Q: What does a mean-field microkinetic model on optB88-vdW//rev-vdW-DF2 (worse than guessing on published processes) give for thermal ALD of TiSi2 on Si/Ti-terminated C54-TiSi2(131) (axes a < b < c) from Ti(C6H6)2, then SiCl4, then H2 (doses: 10 Pa for 2 s then 100 Pa for 10 s then 100 Pa for 10 s, with 5 s purges) (remark: this model missed its lab check; the model has no sink for the precursor's carbon, so any that stays limits growth; self-limited growth, off the film's composition)?
A: The net growth per cycle of silicon at a deposition temperature of 400 °C is 0.00 atoms/nm² and the net growth per cycle of titanium at a deposition temperature of 400 °C is 1.8 atoms/nm².

Q: What does a mean-field microkinetic model on RPBE//rev-vdW-DF2 (worse than guessing on published processes) give for thermal ALD of ZrSi2 on Si-terminated ZrSi2(021) (axes c < a < b) from Zr(CH3)2Cp2, then SiH3CH3 (doses: 10 Pa for 2 s then 100 Pa for 10 s, with 5 s purges) (remark: this model missed its lab check; the model has no sink for the precursor's carbon, so any that stays limits growth; no growth of ZrSi2; that may be false, as this functional puts deposition too far uphill)?
A: The net growth per cycle of silicon at a deposition temperature of 100 °C is 0.00 atoms/nm², the net growth per cycle of zirconium at a deposition temperature of 100 °C is 0.00 atoms/nm², the net growth per cycle of silicon at a deposition temperature of 200 °C is 0.00 atoms/nm² and the net growth per cycle of zirconium at a deposition temperature of 200 °C is 0.00 atoms/nm².

Task: estimate the result of a mean-field microkinetic model on optB88-vdW//rev-vdW-DF2 (worse than guessing on published processes) for thermal RhSi ALD (first pulse: Rh(CH2CHCH2)(CO)2, second pulse: SiH2Cl2, substrate: Si-terminated RhSi(011), prototype: MnP, axes: b < a < c) (doses: 10 Pa for 2 s then 100 Pa for 10 s, with 5 s purges) (remark: this model missed its lab check; growth from the precursor alone may be false; the model has no sink for the precursor's carbon, so any that stays limits growth; some by-products' volatility is assumed; unlimited, CVD-like growth from an endless supply of gas, off the film's composition, with solid C favoured).
Answer: net growth per cycle of silicon at a deposition temperature of 400 °C 10 atoms/nm²

Q: What does a mean-field microkinetic model on rev-vdW-DF2 (worse than guessing on published processes) give for thermal ALD of Ti5Si3 on Si/Ti-terminated Ti5Si3(0001) from Ti(CH3)2Cp2, then SiH3Cl (doses: 10 Pa for 2 s then 100 Pa for 10 s, with 5 s purges) (remark: this model missed its lab check; the model has no sink for the precursor's carbon, so any that stays limits growth; no growth of Ti5Si3, with solid SiC favoured; that may be false, as this functional puts deposition too far uphill)?
A: The net growth per cycle of silicon at a deposition temperature of 300 °C is 0.00 atoms/nm², the net growth per cycle of titanium at a deposition temperature of 300 °C is 0.00 atoms/nm², the net growth per cycle of silicon at a deposition temperature of 400 °C is 0.00 atoms/nm² and the net growth per cycle of titanium at a deposition temperature of 400 °C is 0.00 atoms/nm².